First-principles data

| crystal | case | method | remark | result |
|---|---|---|---|---|
| a-SiO₂ slab with 4.1 surface OH per nm² | reaction O-[C3H9Si]* + Hf(OtBu)4 → O-Hf(OtBu)3* + [C3H9Si]OtBu (Hf(OtBu)4 = tetrakis(tert-butoxo)hafnium) at a full inhibitor layer of (dimethylamino)trimethylsilane (bound by SiMe3(NMe2) + H* → SiC3H9* + C2H7N; 2.8 per nm²), less one molecule per cell,, 1.45 nm² supercell | r2SCAN+rVV10 | one patch of a glass that a learned potential made; the slab has a lower form | Bader charge of the reacting Si atom at the transition state 3.04 e; Bader charge of the reacting Hf atom at the transition state 2.65 e |
| a-Si₃N₄ surface bearing 4.3 NH₂ groups and 4.3 NH groups per nm² | reaction CHO2* + H2O → HCOOH + OH* at a full inhibitor layer of HCOOH (bound by HCOOH + NH2* → CHO2* + NH3; 4.3 per nm²), 1.16 nm² supercell | r2SCAN+rVV10 | one patch of a glass that a learned potential made; the slab has a lower form | Bader charge of the reacting Si atom at the transition state 3.27 e; Bader charge of the reacting H atom at the transition state 0.65 e |